Simulation summary

Compound & Case & Theory & Remark & Result \\
\hline
thermal ALD of W on W(110) from WCl6, then H2 & doses: 10 Pa for 2 s then 100 Pa for 10 s, with 5 s purges & a mean-field microkinetic model on rev-vdW-DF2 (worse than guessing on published processes) & this model missed its lab check; depends on steps whose barriers are unknown; the precursor may go on decomposing, so the real window may end far lower; the film may be impure; by-products leave only because the model's crowding weakens their binding & lowest deposition temperature within the ALD window, scanned from 50 to 400 °C 375 °C; upper bound of the ALD temperature window, 50–400 °C scan 400 °C \\
thermal ALD of Ru on Ru(10-15) from Ru(dmbd)(CO)3, then O2 & doses: 10 Pa for 2 s then 100 Pa for 10 s, with 5 s purges, dmbd: 2,3-dimethylbutadiene & a mean-field microkinetic model on r2SCAN+rVV10//rev-vdW-DF2 (worse than guessing on published processes) & this model missed its lab check; every site acts as a step edge in the model; the precursor already loosens a ligand as it lands; the model has no sink for the precursor's carbon, so any that stays limits growth; saturation is unsure, as dense layers rebuild the surface; near this end, the cycles swing, perhaps falsely, and their mean is taken & lowest deposition temperature within the ALD window, scanned from 50 to 400 °C 225 °C \\